| crystal | case | functional | remark | result |
|---|---|---|---|---|
| bond-breaking step CH2C(C)CH* → CH2CC* + CH* on the Al/Cu-terminated (101) slab of θ-CuAl2 | - | r2SCAN+rVV10//rev-vdW-DF2 | not checked against measurements | reaction energy (each species adsorbed separately) 0.73 eV |
| dimerized silicon (100)-(2×1) whose dimers each carry one hydrogen atom and one OH group, the latter always on the same side of the row | reaction O-H* + O-Zr(C5H5)(NMe2)2* → (O)2Zr(C5H5)(NMe2)* + HNMe2 (later ligand exchange; following O-H* + ZrCp(NMe2)3 → O-Zr(C5H5)(NMe2)2* + HNMe2; the grafted Zr is bonded to one O of the surface), lateral cell size 1.18 nm² | RPBE//r2SCAN+rVV10 | not checked against measurements; may be largely strain | reaction energy (to the separated products) -0.57 eV; reaction energy (to the adsorbed products, before desorption) -0.31 eV; desorption energy of the gaseous product -0.26 eV |
| Zr(C2H5)F3* → ZrF3* + C2H5* on aluminum-terminated D0₂₃-phase ZrAl3(110) | - | rev-vdW-DF2 | this method puts whole depositions too far uphill | reaction energy (each species adsorbed separately) 0.54 eV |
| fluorinated monoclinic HfO2(-111), with 18.3 F per nm² | ligand transfer F* + SiHCl(CH3)2 → H* + SiFCl(CH3)2, which hands H to a top Hf atom (originally bonded to 5 F and 3 O), 1.31 nm² cell | r2SCAN+rVV10 | not checked against measurements; the product has a lower form; the starting site has a lower form; the surface is metastable, as it has a lower form | reaction energy (from the separated reactants to the separated products) 0.79 eV; desorption energy of the gaseous product 0.55 eV |
| reaction Si3H8* → SiH3SiH2* + SiH3* on Si-terminated tetragonal MoSi2(112) precovered with 6.5 Br per nm² | lateral cell area: 1.24 nm² | optB88-vdW//rev-vdW-DF2 | not checked against measurements; the surface itself rearranges; the layer rearranges into a higher form than its reference, and a lower one may exist; the layer has a lower arrangement that the search missed | reaction energy (each species adsorbed separately) 0.14 eV |
| the reaction CoH(tmeda)Cl* → Co(tmeda)Cl* + H* on Co(0001) | tmeda: tetramethylethylenediamine | optB88-vdW//rev-vdW-DF2 | this method puts whole depositions too far uphill; a pose with a barely broken bond is lower | reaction energy (each species adsorbed separately) 0.08 eV |
| α-cristobalite SiO2(101) with a single-silanol density of 4.9 nm⁻² | reaction O-GaEt2* + O → O-GaEt(CH2CH2)* + OH (hydrogen abstraction by a radical; following O-H* + GaEt3 → O-GaEt2* + C2H6; the grafted Ga is bonded to one O and one OH of the surface), lateral cell size 1.63 nm² | r2SCAN+rVV10 | not checked against measurements | reaction energy (from the separated reactants to the separated products) -0.44 eV |
| Si3H8(ads) → SiH3SiH2SiH2(ads) + H(ads) on C54 TiSi2(111) (Si termination, CH3CH(CH3)O precoverage 4.4 nm⁻²) | lateral cell area: 1.36 nm² | rev-vdW-DF2 | not checked against measurements; the surface itself rearranges; the layer rearranges into a lower form than its reference; an adsorbed state may be short-lived; it may split as it lands; the layer rearranges into a higher form than its reference, and a lower one may exist; the layer has a lower arrangement that the search missed; the search may have missed a lower arrangement of the layer | reaction energy (each species adsorbed separately) 0.32 eV |
| loss of one H atom from adsorbed CHCHCCHC to the Co/Si-terminated CoSi2(110) surface, leaving CHCHCCC* and H* | - | rev-vdW-DF2 | not checked against measurements | reaction energy (each species adsorbed separately) 0.55 eV |
| reaction Cu(hfac)* → Cu* + hfac* on Al/Cu-terminated η2-CuAl(001) (axes b < c < a) | hfac: hexafluoroacetylacetonate | rev-vdW-DF2 | this method puts whole depositions too far uphill | reaction energy (each species adsorbed separately) 0.12 eV |
| the reaction Hf(CH3O)(MeCp)2(CH3)* + H* → Hf(CH3O)(MeCp)2* + CH4* on Si-terminated HfSi(210) (axes b < c < a) | - | rev-vdW-DF2 | this method puts whole depositions too far uphill | reaction energy (each species adsorbed separately) -0.84 eV |
| amorphous Si3N4 with NH2 and NH surface densities of 4.3 and 4.3 nm⁻² | etch step (*N)2(*NH)Si(OH) + H2O(g) + H2O(g) → (*N)2Si(OH)2···*NH2 + H2O(g) (H2O adding across the Si-N back bond (to *NH), with a second H2O as the proton's relay), Si site, starting neighbours O 1.64 Å, N 1.71 Å, N 1.79 Å, N 1.86 Å, 1.16 nm² surface cell | r2SCAN+rVV10 | not checked against measurements; its edge-sharing tetrahedra may be unusually reactive; one patch of a glass that a learned potential made; one site of one small amorphous model; other bonds change too; the surface is metastable, as it has a lower form | reaction energy (from the separated reactants to the separated products) -2.54 eV; reaction energy (from the separated reactants to the adsorbed products, before desorption) -3.26 eV; desorption energy of the gaseous product 0.72 eV |